DFT results

* the second transition state in the aqueous cleavage of the Si-C bond of SiF3-CH2NH2 (a cluster model of a low-k film, as made or after a plasma) by acid hydrolysis with H3O⁺, 3 further explicit waters, etchant at 1 mol/L, associative path; at this point: Si-C breaks and H transfer: ωB97M-V/SMD//B3LYP-D4 Si-C Wiberg bond order (bond to the leaving group) 0.28, intrinsic atomic orbital charge on the central Si 1.98 e, intrinsic atomic orbital charge on the leaving C -0.58 e
* first transition state in the aqueous cleavage of the Si-C bond of SiF3-C2H5 (a cluster model of a low-k film, as made or after a plasma) by F⁻, 3 further explicit waters, etchant at 1 mol/L, associative path; at this point: Si-F forms and Si-O forms: ωB97M-V/SMD//B3LYP-D4 Si-C Wiberg bond order (bond to the leaving group) 0.77, intrinsic atomic orbital charge on the central Si 1.92 e, intrinsic atomic orbital charge on the leaving C -0.74 e
* the second transition state in the aqueous cleavage of the Si-C bond of SiF3-CH3 (a cluster model of a low-k organosilicate) by water, 6 further explicit waters, in pure water, associative path; at this point: 2 H transfers: ωB97M-V/SMD//B3LYP-D4 Si-C Wiberg bond order (bond to the leaving group) 0.79, intrinsic atomic orbital charge on the central Si 1.91 e, intrinsic atomic orbital charge on the leaving C -0.93 e
* second intermediate in the aqueous cleavage of the Si-C bond of Si(OH)F2-CH3 (a cluster model of a low-k organosilicate) by F⁻ with NH4⁺, 3 further explicit waters, etchant at 1 mol/L, its parts already together, associative path; at this point: adduct: ωB97M-V/SMD//B3LYP-D4 Si-C Wiberg bond order (bond to the leaving group) 0.71, intrinsic atomic orbital charge on the central Si 1.81 e, intrinsic atomic orbital charge on the leaving C -0.93 e